- NbIrCuAl [#216]: PBE0 calculated width of the largest electronic gap close to EF 1.202 eV, calculated occupied-unoccupied gap 1.202 eV
- HfNb2Si2 [#127], (100) face, film thickness 13.6 Å: PET-OMat-S (machine-learned potential) γ_surf 2.39 J m-2
- Sr3CoZnO6 [R-3c], Al substituting for Zn, 1 in 4: r2SCAN (remark: doubtful: the run may have ended in a false, metastable or unconverged electronic or spin state) ΔE_sub -4.34 eV
- HfIrNi [#11]: HSE06 atomic volume 15.6 Å³ per atom
- RuPt2CuAl2 [P-4m2], neutral Al vacancy (site 2 of 2), 24-atom cell: PBEsol+DMFT largest persistent d-electron local moment in the paramagnet 0.522 μ_B, largest unscreened (instantaneous) d-shell local moment 1.672 μ_B
- TaVW4 [#123], neutral Ta on the vanadium site (Ta_V), 24-site supercell: HSE06 DOS near EF (about ±0.4 eV) 0.400 states/eV per atom
- V6SnGe [Pm-3], neutral Ge vacancy, 32-atom cell: HISS DOS near EF (about ±0.4 eV) 0.699 states/eV per atom
- CoPdNi2 [R3m], (11-20) surface, 3.8 Å film: PBEsol γ_surf 2.37 J m-2